formula, symmetry, system, functional, remark, result
VS2, -, sheet, DFT-PBEsol, -, work function 5.99 eV
ScTeCl, -, "isolated sheet, in the unit cell of GaTeCl", DFT (LDA), -, ionization energy 7.26 eV
HfMoN2, P-3m1, P-3m1 order with 8% unlike pairs, DFT (LDA), doubtful: it includes the strain energy of another functional's geometry, energy relative to the P3m1 order 12.37 meV/atom
Zn2CdTe3, "P3m1, trigonal", -, DFT-PBE, -, hole mass (harmonic mean over directions) 0.172 m_e